{"formula": "Ru2Ba5O10", "sg": "C2221", "xc": "r2SCAN and HSE06", "remark": "signs depend on the cell's orientation", "piezoelectric constant e14 [C/m2]": -0.10, "piezoelectric constant e25 [C/m2]": 0.00, "piezoelectric constant e36 [C/m2]": -0.08}
{"formula": "Mo2CuBiO8", "sg": "P1", "xc": "r2SCAN meta-GGA", "remark": "signs depend on the cell's orientation", "piezoelectric constant e11 [C/m2]": -0.18, "piezoelectric constant e12 [C/m2]": 0.06, "piezoelectric constant e13 [C/m2]": -0.27, "piezoelectric constant e14 [C/m2]": 0.05, "piezoelectric constant e15 [C/m2]": -0.45, "piezoelectric constant e16 [C/m2]": -0.23}
{"formula": "Al10Si2O19", "sg": "Pm", "xc": "r2SCAN meta-GGA", "remark": "signs depend on the cell's orientation", "piezoelectric constant e11 [C/m2]": 0.12, "piezoelectric constant e12 [C/m2]": 0.06, "piezoelectric constant e13 [C/m2]": -0.09, "piezoelectric constant e15 [C/m2]": 0.00, "piezoelectric constant e24 [C/m2]": -0.16, "piezoelectric constant e26 [C/m2]": 0.07}
{"formula": "Ag2BaGeSeS3", "sg": "P1", "xc": "r2SCAN+rVV10 and r2SCAN", "remark": "signs depend on the cell's orientation", "piezoelectric constant e21 [C/m2]": 0.05, "piezoelectric constant e22 [C/m2]": -0.13, "piezoelectric constant e23 [C/m2]": -0.03, "piezoelectric constant e24 [C/m2]": 0.06, "piezoelectric constant e25 [C/m2]": 0.03, "piezoelectric constant e26 [C/m2]": 0.04}
{"formula": "CaGeS3O12", "sg": "R3c", "xc": "r2SCAN meta-GGA", "remark": "signs depend on the cell's orientation", "piezoelectric constant e15 [C/m2]": 0.00, "piezoelectric constant e22 [C/m2]": 0.05, "piezoelectric constant e31 [C/m2]": 0.14, "piezoelectric constant e33 [C/m2]": 0.25}
{"formula": "ZrY2CaO6", "sg": "R3", "xc": "r2SCAN meta-GGA", "remark": "signs depend on the cell's orientation", "piezoelectric constant e11 [C/m2]": -0.12, "piezoelectric constant e14 [C/m2]": 0.07, "piezoelectric constant e15 [C/m2]": -0.18, "piezoelectric constant e22 [C/m2]": -0.01, "piezoelectric constant e31 [C/m2]": -0.31, "piezoelectric constant e33 [C/m2]": -0.64}
{"formula": "rhombohedral WLaN3", "xc": "r2SCAN meta-GGA", "remark": "signs depend on the cell's orientation", "piezoelectric constant e15 [C/m2]": -6.69, "piezoelectric constant e22 [C/m2]": -1.22, "piezoelectric constant e31 [C/m2]": -1.92, "piezoelectric constant e33 [C/m2]": -4.44}
{"formula": "Co3VSe2S2", "sg": "Cmm2", "xc": "r2SCAN and HSE06", "remark": "signs depend on the cell's orientation", "piezoelectric constant e15 [C/m2]": 0.03, "piezoelectric constant e24 [C/m2]": 0.05, "piezoelectric constant e31 [C/m2]": 0.07, "piezoelectric constant e32 [C/m2]": 0.01, "piezoelectric constant e33 [C/m2]": -0.02}
{"formula": "AlBiTeO6", "sg": "P312", "xc": "r2SCAN meta-GGA", "remark": "signs depend on the cell's orientation", "piezoelectric constant e14 [C/m2]": 0.08, "piezoelectric constant e22 [C/m2]": 0.04}
{"formula": "TaDy3O7", "sg": "C2221", "xc": "r2SCAN meta-GGA", "remark": "signs depend on the cell's orientation", "piezoelectric constant e14 [C/m2]": -0.14, "piezoelectric constant e25 [C/m2]": 0.04, "piezoelectric constant e36 [C/m2]": -0.27}
{"formula": "AlZnON", "sg": "Pmc21", "xc": "r2SCAN meta-GGA", "remark": "signs depend on the cell's orientation", "piezoelectric constant e15 [C/m2]": 0.36, "piezoelectric constant e24 [C/m2]": 0.23, "piezoelectric constant e31 [C/m2]": 0.92, "piezoelectric constant e32 [C/m2]": 0.70, "piezoelectric constant e33 [C/m2]": -0.38}
{"formula": "AlGaMgTeSe3", "sg": "P1", "xc": "r2SCAN+rVV10 and r2SCAN", "remark": "signs depend on the cell's orientation", "piezoelectric constant e11 [C/m2]": 0.04, "piezoelectric constant e12 [C/m2]": 0.01, "piezoelectric constant e13 [C/m2]": 0.03, "piezoelectric constant e14 [C/m2]": -0.11, "piezoelectric constant e15 [C/m2]": 0.02, "piezoelectric constant e16 [C/m2]": 0.00}